Simulation summary

F transport along the Σ11 (113)/[1-10] symmetric tilt grain boundary in face-centred cubic Rh / DFT-PBEsol (remark: the same calculation in r2SCAN missed its lab check) / energy of the substitutional F above the most stable state of F there 0.00 eV / energy of the pair of substitutional F and a vacancy on Rh sites above the most stable state of F there 1.07 eV / energy of the interstitial F above the most stable state of F there 1.33 eV